* Ti2AgLaO6 in P4/mmm: PBEsol+U (remark: doubtful) CBM effective mass 0.69 m₀
* GaIn3Te2Se2, 2D sheet, uniaxial strain of +1% in the sheet plane, transverse to the shortest primitive vector: GGA-PBEsol CBM effective mass 0.18 m₀
* ZrTiO4 in Pc: RPBE (remark: doubtful) CBM effective mass 1.91 m₀
* hafnium titanate (HfTiO4) in R-3m: LAK CBM effective mass 1.25 m₀
* VTaSe5 in Pm: GGA-PBE (remark: doubtful: the gap is so narrow that the bands may be inverted) CBM effective mass 1.39 m₀
* SiGe in I-4m2, -2.4% biaxial strain parallel to (001): RPBE CBM effective mass 0.27 m₀
* PtTiS4 in P2/m: PBE+D3(BJ) (remark: doubtful: the gap is so narrow that the bands may be inverted) CBM effective mass 0.42 m₀
* RbH in Fm-3m, on the lattice of KH: GGA-PBEsol CBM effective mass 0.43 m₀
* YBiAl2O6 in R32: GGA-PBEsol CBM effective mass 0.37 m₀
* InCu2ScO4 in P2/m, under biaxial strain of +1% in the (001) plane, other dimensions fixed: mBJ CBM effective mass 0.73 m₀
* Zn2Hg3PbS6 in P3m1: GGA-PBE (remark: doubtful: the gap is so narrow that the bands may be inverted) CBM effective mass 0.09 m₀
* Si2CO6 in C222: GGA-PBE CBM effective mass 0.55 m₀
* Au2O3 in Fdd2: PBEsol+D3 CBM effective mass 0.88 m₀
* GaIn2P3 in Cm, Cm-ordered: r²SCAN CBM effective mass 0.11 m₀
* ZnCd3S4 in Cm, uniaxial strain ε = +2.4% along [100]: optB88-vdW CBM effective mass 0.13 m₀
* AlGaSb2 in R3m: PBE+D3(BJ) CBM effective mass 0.03 m₀
* Ba3Sc2O6 in I4/mmm, on the lattice of Ba3In2O6: LDA CBM effective mass 1.05 m₀
* Ge2ZrSiO6 in P4/mmm: GGA-PBEsol CBM effective mass 0.22 m₀
* RbH8GaN4 in P4/n: GGA-PBEsol CBM effective mass 0.40 m₀
* cubic potassium borohydride in F-43m, uniaxial strain ε = +2% along [110]: r²SCAN (remark: doubtful) CBM effective mass 0.65 m₀
* Zn4CdMg3O8 in Pm, [001]–[010] shear strain: +3%: GGA-PBEsol (remark: doubtful: the differences between the cells may be largely numerical noise or rounding) CBM effective mass 0.21 m₀
* lutetium tantalate (LuTaO4) in P2/c: GGA-PBE (remark: doubtful: the k-points may have missed a band edge, or a crossing of bands) CBM effective mass 1.58 m₀
* LiScSe2 in Imma: LDA CBM effective mass 0.39 m₀
* TiBa3O5 in I4/mcm, pressure: 16 GPa: GGA-PBEsol (remark: doubtful) CBM effective mass 1.20 m₀
* SnGe4SeTe4 in R3m, -1.2% biaxial strain parallel to (0001): rVV10 (remark: doubtful) CBM effective mass 0.23 m₀
* WMo3S3Te5 in Cm, +1.2% shear strain between [010] and [001]: optB88-vdW CBM effective mass 0.65 m₀
* Zr3Si3N8 in C2: GGA-PBEsol CBM effective mass 0.65 m₀
* sodium hydride (NaH) in Fm-3m, uniaxial strain ε = -1.2% along [001]: TPSS CBM effective mass 0.48 m₀
* Ti2HfSiO8 in Pm: LDA (remark: doubtful: the differences between the cells may be largely numerical noise or rounding) CBM effective mass 1.04 m₀
* CaMg4O5 in Immm: LDA CBM effective mass 0.37 m₀
* MoSSe in P-6m2, +2.4% biaxial strain in the (0001) plane: GFN1-xTB (tight binding) (remark: doubtful: it relaxed to a cell whose proportions differ from the given one's by over 8%) CBM effective mass 0.80 m₀
* Ti2LaKO6 in Amm2: GGA-PBEsol CBM effective mass 0.97 m₀